First-principles data

compound	space group	case	theory	result
silver orthovanadate (Ag3VO4)	P-1	-	r²SCAN	calculated max. energy gap near EF 1.153 eV; calculated HOMO-LUMO energy gap ΔEHL 1.153 eV
L12 Pd3Pt	Pm-3m	neutral Pd vacancy, 32-atom cell, Pt-rich	PBE	energy of formation 1.08 eV
ordered Ta0.25Nb0.75	Fm-3m	-	PBE	a-axis length 6.624 angstrom
Al5Cu3Ru2	C2/m	(110) face, 4.0 Å thick film	BLYP	work function φ 3.92 eV